Computed values

r²SCAN+rVV10 predicts that super-Cmcm indium antimonide has a magnetization M of 0.00 Bohr magnetons per atom.
r²SCAN+rVV10 predicts that β-tantalum oxynitride (space group #14) has a bulk modulus K of 299 GPa.
r²SCAN+rVV10 with independent particles and HSE06's gap, at long wavelengths gives Al2SiTe (space group #164) a static birefringence Δn (IPA) of 0.131 and a long-wavelength refractive index (IPA) of 3.21.
r²SCAN gives Pd5Te (space group C2/m) a hyperbolic bandwidth of 0.00 eV, a metric chroma (C*) of 6, a CIELAB lightness of 80, an a* (redness/greenness) of 1, a b* value of 6 and a minimum ħω_p over polarizations of 3.05 eV.
r²SCAN predicts that TlPt2Se3 (space group #164) has a bulk modulus K of 32 GPa.
Eliashberg theory (on r²SCAN's linear response, with PBEsol's spin-orbit correction) gives WAs2 (space group C2/m) an intrinsic coherence length ξ_0 (r²SCAN, SOC-corrected where applicable) of 240 nm, a λ_ep⟨(ħω)²⟩ in r²SCAN, including any correction for spin–orbit coupling of 160 meV² and a logarithmic moment ω_log of the Eliashberg spectral function at the r2SCAN level, after any spin-orbit correction of 14.7 meV.
Boltzmann equation in r²SCAN+U predicts that Cu3ZnV4O14 (space group P1) (temperature: 100) (remark: without scattering by spins) has an average lattice thermal conductivity at 100 K from the Boltzmann transport equation with r2SCAN+U of 3.70 W m⁻¹ K⁻¹.
r²SCAN, for the best-conducting or the mean polarisation predicts that Ba3Ru2O7 (space group I4/mmm) has a lowest plasmon energy (best-conducting or mean polarization) of 1.42 eV.
rev-vdW-DF2 gives indium monosulfide (space group #194) a magnetization M of 0.00 Bohr magnetons per atom.
r²SCAN gives Y6VO12 (space group #148) a calculated band gap of 0.00 eV.
r²SCAN+U predicts that Sm2V2O7 (space group #227) (remark: 4f levels left out) has a calculated lowest direct bandgap of 0.49 eV.
strained cells' levels (r²SCAN, without spin-orbit coupling) predicts that BiGa2S4 (space group #126) (temperature: 600, bands: hse06, carriers: electrons, doping: 19) has an electron deformation potential of 1.5 eV.
r²SCANh gives potassium pentavanadate (space group #157) a magnetization M of 0.00 Bohr magnetons per atom.
full matrix elements in PBEsol, on HSE06's bands gives calcite-type InBO3 (space group R-3c) an electron mobility calculated with full electron–phonon matrix elements of 71 cm²/(V s).
r²SCAN0 predicts that double perovskite Ba2ErSbO6 (remark: 4f levels left out) has a calculated band gap of 7.16 eV.
r²SCAN predicts that InGaSe3 (space group #169) (gap: own, wavelength: 589, thickness: 500) has a calculated absorption onset offset E_onset − E_g of 0.12 eV, a calculated Kane energy E_P of the lowest direct interband transition of 1.94 eV, a n at 589 nm of 2.78 and a 589 nm birefringence of 0.049.